## stannite Ag2CdGeSe4 (103) surface (I-42m, No. 121), Se-terminated, with Ge beneath, from the bulk band edges
r²SCAN+rVV10 results
E_vac − E_VBM: 5.50 eV